{"compound": "AlSb", "space_group": "F-43m", "system": "slip by 1/6[11-2] on the (111) plane, glide set, hole-doped to 10×10²⁰ h⁺/cm³", "method": "r2SCAN", "magnitude of the slip displacement vector [Å]": 2.522}
{"compound": "Pt", "space_group": "Fm-3m", "system": "slip by 1/2[1-10] on (110)", "method": "r2SCAN", "magnitude of the slip displacement vector [Å]": 2.787}
{"compound": "ZnS", "space_group": "P63mc", "system": "slip by [0001] on (10-10), between atomic planes 2.20 Å apart", "method": "r2SCAN", "magnitude of the slip displacement vector [Å]": 6.246}
{"compound": "AlN", "space_group": "P6_3mc", "system": "slip by 1/3[-12-10] on the (10-10) plane, interplanar spacing 1.79 Å at the slip plane", "method": "r2SCAN", "magnitude of the slip displacement vector [Å]": 3.107}